Within LAK on r2SCAN geometries, a Zn atom (bonded to 5 O at 1.99 to 2.37 Å) in underdense amorphous InGaZnO4 of density 5.53 g/cm³ (melt-quench model no. 8, without defects) (remark: such values missed their lab check; a learned potential made the glass; the sign means little, as η is near 1) is found to have a quadrupole coupling C_Q of ⁶⁷Zn of -14.9 MHz.